Calculations on a Tl2WO4(11-22) slab (P-3m1) with r2SCAN (remark: perhaps lowered by a distortion) yield a surface energy per unit area of 0.18 J/m^2.

With r2SCAN, we obtain for Bi2Sb4O13 (C2/c) a magnetization M of 0.00 Bohr magnetons per atom.